Calculated properties

single Mo adatom on Cu(111) with 0.25 ML Mg substituted into the top layer
functional: RPBE
remark: the same calculation in r2SCAN+rVV10 missed its lab check on metal adatoms; the added element's arrangement is assumed
adsorption energy referenced to the isolated gas-phase atom (negative if bound): -2.352 eV